DFT results

LaYPdZn (#38) | DFT (r2SCAN) | width of hyperbolic range: 0.00 eV | mean interband ε2 from 800 to 2500 nm: 40
Ni2Ge (P21/m) | DFT (r2SCAN) | width of hyperbolic range: 0.00 eV | mean interband ε2 from 800 to 2500 nm: 47